Simulation summary

the (110) tetragonal La3Zn2Al surface (P4/mmm, no. 123) (film thickness 7.8 Å) was studied in optB88-vdW, where its work function φ equals 3.28 eV.